[r2SCAN+rVV10] SCOC(001) slab (space group No. 139): work function = 5.2 eV
[r²SCAN] Hg2Cd(112) slab (space group No. 139): work function = 4.1 eV
[GGA-PBEsol] ScCuCd(30-32) slab (space group No. 189): work function = 3.8 eV
[r²SCAN] rock-salt SnP (space group Fm-3m), (100) surface: work function = 4.3 eV
[r²SCAN] PrPd2Si2(103) slab (space group No. 139): work function = 3.9 eV